Simulation summary

| Crystal | Space group | Theory | Result |
|---|---|---|---|
| Pd1 Pt3 Sc2 Si4 | P-4m2 | r2SCAN meta-GGA | mean Bader charge (Sc) 1.67 e; mean Bader charge (Pd) -0.75 e; mean Bader charge (Pt) -2.25 e; mean Bader charge (Si) 1.04 e |
| Cu1 Er1 Pb1 | P63mc | r2SCAN meta-GGA | mean Bader charge (Er) 1.55 e; mean Bader charge (Cu) -0.53 e; mean Bader charge (Pb) -1.01 e |
| Cl6 Fr1 Ru1 | R-3m | r²SCAN+rVV10 | mean Bader charge (Fr) 0.92 e; mean Bader charge (Ru) 1.59 e; mean Bader charge (Cl) -0.42 e |
| C2 Hf1 Te2 Zr3 | P3m1 | r2SCAN meta-GGA | mean Bader charge (Hf) 1.75 e; mean Bader charge (Zr) 1.67 e; mean Bader charge (C) -2.23 e; mean Bader charge (Te) -1.16 e |
| Ba1 F6 In1 Li1 | P-31c | r2SCAN meta-GGA | mean Bader charge (Li) 0.92 e; mean Bader charge (Ba) 1.77 e; mean Bader charge (In) 2.18 e; mean Bader charge (F) -0.81 e |
| C10H32CuN2O14P4 | P-1 | r²SCAN+rVV10 | mean Bader charge (N) -1.15 e; mean Bader charge (H) 0.26 e; mean Bader charge (Cu) 1.33 e; mean Bader charge (C) -0.16 e; mean Bader charge (P) 3.64 e; mean Bader charge (O) -1.46 e |
| Ba2 Ga3 In1 Pt4 | P-4m2 | r2SCAN meta-GGA | mean Bader charge (Ba) 1.31 e; mean Bader charge (Pt) -1.15 e; mean Bader charge (In) 0.56 e; mean Bader charge (Ga) 0.47 e |
| UPdGa5 | P4/mmm | r2SCAN meta-GGA | mean Bader charge (U) 1.21 e; mean Bader charge (Pd) -0.95 e; mean Bader charge (Ga) -0.05 e |
| Ir6 Sc1 W1 | P4/mmm | r2SCAN meta-GGA | mean Bader charge (Sc) 1.64 e; mean Bader charge (W) 1.39 e; mean Bader charge (Ir) -0.51 e |
| Ba2 Ni1 Rh3 Sn4 | P-4m2 | r2SCAN meta-GGA | mean Bader charge (Ba) 1.26 e; mean Bader charge (Ni) -0.37 e; mean Bader charge (Rh) -0.95 e; mean Bader charge (Sn) 0.17 e |
| Sr3PdGa2 | Pnma | r2SCAN meta-GGA | mean Bader charge (Sr) 1.27 e; mean Bader charge (Pd) -1.34 e; mean Bader charge (Ga) -1.24 e |
| V5Ge3 | I4/mcm | r2SCAN meta-GGA | mean Bader charge (V) 0.75 e; mean Bader charge (Ge) -1.25 e |
| Cu6 Ga5 Mg2 | Pm-3 | r2SCAN meta-GGA | mean Bader charge (Mg) 1.60 e; mean Bader charge (Cu) -0.46 e; mean Bader charge (Ga) -0.09 e |
| ScZn8 | I4/mmm | r2SCAN meta-GGA | mean Bader charge (Sc) 1.42 e; mean Bader charge (Zn) -0.18 e |
| Al1 Cu1 Hf1 Pd1 | P-6m2 | r2SCAN meta-GGA | mean Bader charge (Hf) 1.72 e; mean Bader charge (Pd) -1.92 e; mean Bader charge (Cu) -1.26 e; mean Bader charge (Al) 1.46 e |
| Bi1 In1 S4 Zn1 | Imma | r2SCAN meta-GGA | mean Bader charge (Bi) 1.40 e; mean Bader charge (Zn) 1.01 e; mean Bader charge (In) 1.45 e; mean Bader charge (S) -0.97 e |